Simulation summary

β-KrF2 (P42/mnm), at 4 GPa
functional: HSE06+D3
volume change: -17.88 %